Crystal, Symmetry, System, Method, Remark, Activation energy of diffusion at a fixed vacancy concentration [eV]
TiTaN2, I41/amd, "vacancy-mediated migration of Pt, ordered alloy, substitutional on the N site, paired with a N vacancy", DFT (r2SCAN), this method missed its lab check, 2.47
Ni2Al3, P-3m1, "Cr migration by the vacancy mechanism, on Ni's site, paired with a vacancy of Ni", optB86b-vdW on r²SCAN geometries, the same calculation in r2SCAN missed its lab check; an upper bound, 2.01
TaSi2, P6222, "vacancy-mediated migration of Sc, replacing tantalum, with a tantalum-site vacancy as its partner", optB86b-vdW on r²SCAN geometries, the same calculation in r2SCAN missed its lab check; an upper bound, 5.43
TiSi2, Cmcm, "Li migration by the vacancy mechanism, on Si's site, paired with a vacancy of Si, axes a < c < b", RPBE on r²SCAN geometries, the same calculation in r2SCAN missed its lab check, 0.90
Ti5Si3, P63/mcm, "vacancy-mediated migration of Nb, replacing titanium, with a titanium-site vacancy as its partner", RPBE on r²SCAN geometries, the same calculation in r2SCAN missed its lab check, 2.82
NbC, Fm-3m, "vacancy-mediated migration of Si, replacing carbon, with a carbon-site vacancy as its partner", optB86b-vdW on r²SCAN geometries, the same calculation in r2SCAN missed its lab check, 2.50
NbAl3, I4/mmm, "vacancy-mediated migration of Y, replacing aluminum, with an aluminum-site vacancy as its partner", DFT (r2SCAN), this method missed its lab check, 1.48
PtAl2, Fm-3m, "vacancy-mediated migration of Zn, replacing aluminum, with an aluminum-site vacancy as its partner", RPBE on r²SCAN geometries, the same calculation in r2SCAN missed its lab check, 0.86
Ru2Al3, I4/mmm, "vacancy-mediated migration of Nb, starting from an Nb_Ru–V_Ru pair, whose minimum-energy arrangement puts Nb on the Al sublattice", PBEsol on r²SCAN geometries, the same calculation in r2SCAN missed its lab check; an upper bound, 2.99
ZrSi2, Cmcm, "vacancy-mediated migration of Co, substitutional on the Si site, bound to V_Si, lattice parameters c < a < b", DFT (r2SCAN), this method missed its lab check, 1.08
V2AlC, P63/mmc, "vacancy-mediated migration of Cd, replacing aluminum, with an aluminum-site vacancy as its partner", PBEsol on r²SCAN geometries, the same calculation in r2SCAN missed its lab check, 0.77
TiSi, Pnma, "Ge migration by the vacancy mechanism, on Si's site, paired with a vacancy of Si, axes b < c < a", optB86b-vdW on r²SCAN geometries, the same calculation in r2SCAN missed its lab check, 2.74